| Compound | Case | Theory | Remark | Result |
|---|---|---|---|---|
| ligand exchange [Pb(H2O)6]²⁺ + C2H4NO2⁻ ⇄ [Pb(C2H4NO2)(H2O)3]⁺ + 3 H2O in aqueous medium | ligand, in any protonation state: glycinate | r2SCAN-D4/SMD//B3LYP-D4 with 12 explicit outer waters | the same calculation in ωB97M-V/SMD missed its lab check; the method's mean absolute error on like measurements is 1.9 log units | common logarithm of the equilibrium binding constant at 25 °C 4.9 |
| the aqueous equilibrium [MoF5(H2O)]²⁻ + F⁻ ⇌ [MoF6]³⁻ + H2O | - | ωB97M-V/SMD//B3LYP-D4 with no outer waters | this method missed its lab check; the method's mean absolute error on like measurements is 8.1 log units | common logarithm of the equilibrium binding constant at 25 °C 8.2; standard Gibbs free energy change for the reaction at 25 °C -46.5 kJ mol⁻¹ |
| the aqueous equilibrium [Ru(H2O)6]²⁺ + C2H3O2⁻ ⇌ [Ru(C2H3O2)(H2O)5]⁺ + H2O | ligand, in any protonation state: acetate | LC-ωPBE-D3(BJ)/SMD//B3LYP-D4 with no outer waters | the same calculation in ωB97M-V/SMD missed its lab check; the method's mean absolute error on like measurements is 8.8 log units | common logarithm of the equilibrium binding constant at 25 °C 8.0 |
| [Al(H2O)6]^3+ + C3H6NO2^- <=> [Al(C3H7NO2)(OH)(H2O)4]^2+ + H2O (aqueous) | ligand, in any protonation state: L-alaninate | LC-ωPBE-D3(BJ)/SMD//B3LYP-D4 with no outer waters | the same calculation in ωB97M-V/SMD missed its lab check; the method's mean absolute error on like measurements is 8.8 log units | common logarithm of the equilibrium binding constant at 25 °C 20.1 |
| the aqueous equilibrium [Zn(H2O)6]²⁺ + I⁻ ⇌ [ZnI(H2O)5]⁺ + H2O | - | ωB97M-V/SMD//B3LYP-D4 with 12 explicit outer waters plus a DLPNO-CCSD(T) correction found without them | the same calculation in ωB97M-V/SMD missed its lab check; the method's mean absolute error on like measurements is 2.3 log units | common logarithm of the equilibrium binding constant at 25 °C 0.0 |
| aqueous complexation of [Cr(H2O)6]³⁺ with the dianion C6H4O2²⁻ yielding [Cr(C6H4O2)(H2O)4]⁺ plus 2 H2O | ligand, in any protonation state: catecholate | PBE0-D3(BJ)/SMD//B3LYP-D4 with no outer waters | the same calculation in ωB97M-V/SMD missed its lab check; the method's mean absolute error on like measurements is 8.8 log units | common logarithm of the equilibrium binding constant at 25 °C 46.2 |
| the aqueous equilibrium [Pb(H2O)6]²⁺ + C2H4O7P2⁴⁻ ⇌ [Pb(C2H4O7P2)(H2O)]²⁻ + 5 H2O | ligand, in any protonation state: 1-hydroxyethane-1,1-diphosphonate | LC-ωPBE-D3(BJ)/SMD//B3LYP-D4 with no outer waters | the same calculation in ωB97M-V/SMD missed its lab check; the method's mean absolute error on like measurements is 8.8 log units | common logarithm of the equilibrium binding constant at 25 °C 35.6 |
| aqueous complexation of [Ga(H2O)6]³⁺ with the dianion C4H4O6²⁻ yielding [Ga(C4H4O6)(H2O)4]⁺ plus 2 H2O | ligand, in any protonation state: L-tartrate | ωB97M-V/SMD//B3LYP-D4 with 12 explicit outer waters | this method missed its lab check; the method's mean absolute error on like measurements is 1.8 log units | common logarithm of the equilibrium binding constant at 25 °C 5.8; standard Gibbs free energy change for the reaction at 25 °C -33.4 kJ mol⁻¹ |
| the aqueous equilibrium [Ni(H2O)6]²⁺ + C2H3N4⁻ ⇌ [Ni(C2H4N4)(OH)(H2O)4]⁺ + H2O | ligand, in any protonation state: 3-amino-1,2,4-triazole | PBE0-D3(BJ)/SMD//B3LYP-D4 with 12 explicit outer waters | the same calculation in ωB97M-V/SMD missed its lab check; the method's mean absolute error on like measurements is 2.2 log units | common logarithm of the equilibrium binding constant at 25 °C 7.6 |
| complex formation step [CrF5(H2O)]²⁻ + F⁻ ⇄ [CrF6]³⁻ + H2O in aqueous medium | - | PBE0-D3(BJ)/SMD//B3LYP-D4 with no outer waters | the same calculation in ωB97M-V/SMD missed its lab check; the method's mean absolute error on like measurements is 8.8 log units | common logarithm of the equilibrium binding constant at 25 °C 6.5 |
| aqueous ligand substitution [TiCl5(H2O)]⁻ + Cl⁻ → [TiCl6]²⁻ + H2O | - | ωB97M-V/C-PCM//B3LYP-D4 with no outer waters | the same calculation in ωB97M-V/SMD missed its lab check | common logarithm of the equilibrium binding constant at 25 °C 1.2 |
| complex formation step [CrCl5(H2O)]²⁻ + Cl⁻ ⇄ [CrCl6]³⁻ + H2O in aqueous medium | - | ωB97M-V/SMD//B3LYP-D4 with no outer waters | this method missed its lab check; the method's mean absolute error on like measurements is 8.1 log units | common logarithm of the equilibrium binding constant at 25 °C -4.3; standard Gibbs free energy change for the reaction at 25 °C 24.3 kJ mol⁻¹ |